Calculated properties

Formula & System & Theory & Remark & Maximum host-atom displacement [angstrom] & Energy cost of distorting the host lattice [eV] \\
\hline
subsurface F interstitial at the Ir(211) stepped surface & 1.4 F atoms/nm², most stable site up to 2.15 Å deep & rev-vdW-DF2 & a host atom moved far off its site; metastable, as a structure with a displaced host atom lies lower & 1.48 & 2.05 \\
atomic Si on the Ru(10-11) surface & 1.5 Si atoms/nm², most stable site & rev-vdW-DF2 & - & 0.08 & 0.14 \\